{"formula": "TaMn2B", "sg": "Cmcm", "xc": "mBEEF", "mean density of states in a window of roughly ±0.4 eV centred on E_F [states/eV per atom]": 0.668}
{"formula": "MnMoIr6", "sg": "P-3m1", "case": "(2,2) superlattice", "xc": "TM", "mean density of states in a window of roughly ±0.4 eV centred on E_F [states/eV per atom]": 0.795, "spin polarization P close to the Fermi level [%]": 41.78, "maximum spin magnetic moment on a single atom [μB]": 3.060}